According to optB88-vdW, ZrPtAl [P-62m] (remark: doubtful: it includes the strain energy of another functional's geometry) has an E_form of -1.08 eV/atom. At the DFT (PBEsol) level, Hf4Zr2C3O2 [C2] shows an E_form of -1.61 eV/atom. At the optB88-vdW level, a two-dimensional structure of Pt3Sn2SeS9 [Cm] (1L nanosheet) (remark: doubtful: it includes the strain energy of another functional's geometry) shows an E_form of -0.44 eV/atom. According to MS-PBEl, HfTi2Sb [Cmcm] (remark: doubtful: it includes the strain energy of another functional's geometry) has an E_form of -0.44 eV/atom. In experiments on Cu2SnS3 (phase not stated), the formation enthalpy is -242.6 kJ/mol, or -0.4191 eV/atom (298 K, EMF). At the DFT (PBEsol) level, Cu2SnS3 [Cmc21] shows an E_form of -0.36 eV/atom. At the optB88-vdW level, V2Pt [Fmmm] (remark: doubtful: it includes the strain energy of another functional's geometry) shows an E_form of -0.34 eV/atom. At the r2SCAN+rVV10 level, VPd7 [I4/mmm] (remark: doubtful: it includes the strain energy of another functional's geometry) shows an E_form of -0.18 eV/atom. According to r2SCAN+D3(BJ), SrZn2 [P63/mmc] has an E_form of -0.20 eV/atom. At the DFT (r2SCAN) level, WNiAl [Cmmm] shows an E_form of -0.14 eV/atom. According to hybrid DFT (HSE06), Ti3Sb [I4/mcm] (remark: doubtful: it includes the strain energy of another functional's geometry) has an E_form of -0.37 eV/atom. At the PET-MAD-S 1.6+D3(BJ) (machine-learned potential) level, InRhF6 [C2/m] shows an E_form of -2.25 eV/atom. According to DFT (PBEsol), DyNiSb2 [P4/nmm] has an E_form of -0.75 eV/atom. According to DFT (r2SCAN), MgBeSi2As2P2 [C2] has an E_form of -0.37 eV/atom. In the lab, SnS2 (berndtite, P-3m1) shows a formation enthalpy of -153.6 kJ/mol (298 K). At the DFT (PBEsol) level, SnS2 [Fd-3m] shows an E_form of -0.43 eV/atom. According to mBEEF, FrNa2P [Pmmn] has an E_form of -0.37 eV/atom. At the PET-MAD-S 1.6+D3(BJ) (machine-learned potential) level, Cs2Tl3Br5 [C2/m] shows an E_form of -1.53 eV/atom. At the hybrid DFT (HSE06) level, Bi2S2Se [Immm] shows an E_form of -0.30 eV/atom. According to BEEF-vdW, Mg2VO4 [Fd-3m] (remark: doubtful: it includes the strain energy of another functional's geometry) has an E_form of -2.63 eV/atom. At the DFT (LDA) level, MnNb2Ge [Ama2] shows an E_form of -0.25 eV/atom. Measurements on InAs (F-43m) find a formation enthalpy of -58.6 kJ/mol (298 K). At the DFT (PBEsol) level, InAs [P42/mnm] shows an E_form of -0.13 eV/atom. According to DFT (PBEsol), BaIrCu [C2/m] has an E_form of -0.02 eV/atom. According to BEEF-vdW, a sheet of BiSb2Te4 [R-3m] (1 layer) has an E_form of -0.06 eV/atom. According to rVV10, a two-dimensional structure of SiTe [Cmc21] (1L nanosheet) has an E_form of 0.13 eV/atom. According to PET-OMat-S (machine-learned potential), Ti6TaIn5 [Cmmm] has an E_form of -0.13 eV/atom. According to DFT (PBEsol), Mg4CdHgSe6 [P1] has an E_form of -0.93 eV/atom. According to mBEEF, La2Zn3Al6 [P-62m] (remark: doubtful: it includes the strain energy of another functional's geometry) has an E_form of -0.40 eV/atom. At the N12 level, Lu2Pt [Pnma] (remark: doubtful: it includes the strain energy of another functional's geometry) shows an E_form of -0.87 eV/atom. At the DFT (PBEsol) level, Mg4Rh5Ge [P4/mmm] shows an E_form of -0.47 eV/atom. At the DFT (r2SCAN) level, MoRuGe2 [P21] shows an E_form of -0.15 eV/atom. At the DFT (r2SCAN) level, ordered K0.2Na0.8I [Immm] shows an E_form of -1.63 eV/atom. At the rev-vdW-DF2 level, MnPtSeS3 [Pm] (remark: not the ground state; doubtful: it relaxed to a cell whose proportions differ from the given one's by over 8%) shows an E_form of -0.50 eV/atom. At the DFT (r2SCAN) level, Au5CuBi4 [I4] shows an E_form of 0.03 eV/atom.